Simulation summary

We ran transition-state theory on RPBE//r2SCAN+rVV10 on the reaction O-Ni(C5H5)* + NH3 → O-Ni(NH2)* + CpH (co-reactant's ligand exchange; following O-H* + NiCp2 → O-Ni(C5H5)* + CpH; the grafted Ni is bonded to one O of the surface) on hydroxylated (101) surface of α-cristobalite SiO2, 4.9 OH nm⁻², all single silanols (1.63 nm² surface cell) (remark: r2SCAN+rVV10 missed its lab check on barriers) and found that its log10 of the rate of crossing the barrier in s⁻¹ (from the gas at 1 Torr, per free site, 100 °C) is -22.1, its log10 of the rate of crossing the barrier in s⁻¹ (from the gas at 1 Torr, per free site, 200 °C) is -17.0, its log10 of the rate of crossing the barrier in s⁻¹ (from the gas at 1 Torr, per free site, 300 °C) is -13.7, its log10 of the rate of crossing the barrier in s⁻¹ (from the gas at 1 Torr, per free site, 400 °C) is -11.3, its log10 of the rate constant of crossing the barrier in s⁻¹ (from the adsorbed state, 100 °C) is -15.7 and its log10 of the rate constant of crossing the barrier in s⁻¹ (from the adsorbed state, 200 °C) is -9.7.